* BaAl4Se7 (Pc): r2SCAN+rVV10 average partial charge on barium by Bader partitioning 1.57 e, average partial charge on aluminum by Bader partitioning 2.22 e, average partial charge on selenium by Bader partitioning -1.49 e
* NaAuI₂ (R-3m): r2SCAN+rVV10 average partial charge on sodium by Bader partitioning 0.86 e, average partial charge on gold by Bader partitioning 0.03 e, average partial charge on iodine by Bader partitioning -0.45 e
* Hg₂PBrCl (C2/m): r2SCAN+rVV10 average partial charge on mercury by Bader partitioning 0.55 e, average partial charge on phosphorus by Bader partitioning -0.02 e, average partial charge on bromine by Bader partitioning -0.53 e, average partial charge on chlorine by Bader partitioning -0.55 e
* Sr₂IrZn (Amm2): DFT (r2SCAN) average partial charge on strontium by Bader partitioning 1.27 e, average partial charge on iridium by Bader partitioning -1.93 e, average partial charge on zinc by Bader partitioning -0.62 e
* SrCuAu₄In₂ (R-3m): DFT (r2SCAN) average partial charge on strontium by Bader partitioning 1.46 e, average partial charge on copper by Bader partitioning 0.33 e, average partial charge on gold by Bader partitioning -0.78 e, average partial charge on indium by Bader partitioning 0.67 e
* MnCoNiSb (F-43m): DFT (r2SCAN) average partial charge on manganese by Bader partitioning 0.67 e, average partial charge on cobalt by Bader partitioning -0.19 e, average partial charge on nickel by Bader partitioning -0.34 e, average partial charge on antimony by Bader partitioning -0.13 e
* Hf₃TiN₄ (Pm-3m): DFT (r2SCAN) average partial charge on hafnium by Bader partitioning 2.09 e, average partial charge on titanium by Bader partitioning 1.68 e, average partial charge on nitrogen by Bader partitioning -1.99 e
* Rh₃Ga₂Al (P4/mmm): DFT (r2SCAN) average partial charge on rhodium by Bader partitioning -1.14 e, average partial charge on gallium by Bader partitioning 0.66 e, average partial charge on aluminum by Bader partitioning 2.09 e